Computed values

TaMo2CN2 in P-6m2, neutral V_Ta center, 24-atom supercell, elemental reference states | HSE (remark: doubtful: it includes the strain energy of another functional's geometry) | formation energy 3.0 eV
Pd3Bi2S2 in I213, neutral S_Pd center, 28-atom supercell, elemental reference states | GGA-PBEsol | formation energy 1.8 eV
La2Pd3AlSi4 in P-4m2, neutral H_i center, 40-atom supercell, elemental reference states | PET-OMAD-S (machine-learned potential) | formation energy 0.3 eV
La4Ge3 in I-43d, neutral V_Ge center, 28-atom cell, Ge-rich growth conditions | GGA-PBEsol | formation energy 2.5 eV
Ge6SiC in P1, neutral V_C center, 32-atom supercell, elemental reference states | GGA-PBEsol | formation energy -1.6 eV
Hf2NbPd9 in P4/mmm, neutral V_Hf center, 24-atom supercell, elemental reference states | GGA-PBEsol | formation energy 2.8 eV
SrLa3Au4 in P4/mmm, neutral Sr_La center (site 3 of 3), 32-atom supercell, elemental reference states | MS0 (remark: doubtful: it includes the strain energy of another functional's geometry) | formation energy 0.3 eV
Ba2Au3Si in Pmm2, neutral C_i center, 24-atom supercell, elemental reference states | PET-OMAD-S (machine-learned potential) | formation energy 0.9 eV